First-principles data

- amorphous In-Ga-O with In:Ga = 2:1, Ga atom (bonded to 4 O; 3.78 Å from the defect) at an O vacancy with one H 2.6 Å away (charge -1; as H on metal; the missing O was bonded to 3 In and 1 Ga; the metals nearest to the vacant site are In at 1.7 Å, Ga at 2.2 Å, In at 2.2 Å, Ga at 2.5 Å and Ga at 3.5 Å): LAK on r2SCAN geometries (remark: such values missed their lab check; a learned potential made the glass; metals trap two of the electrons, and in HSE06 such forms are almost never as stable as charge +1) quadrupole coupling C_Q of ⁷¹Ga 17.4 MHz
- m-zirconium oxide, Si–O complex (Si$_{\mathrm{Zr}}$–O$_{\mathrm{i}}$), charge -1, spin 1/2, about C1 symmetry, nucleus: O with 1 Si at 1.63 Å and 1 Zr at 2.26 Å, part of the defect and with the most spin: PBEsol on HSE06 geometries (remark: this charge is never the stable one) isotropic ¹⁷O hyperfine coupling a -65.3 MHz, axial ¹⁷O hyperfine coupling b (A∥ = a + 2b) -71.7 MHz, quadrupole coupling eQVzz/h of ¹⁷O -5.59 MHz, net spin on the atom (in its Voronoi cell) 0.438 electrons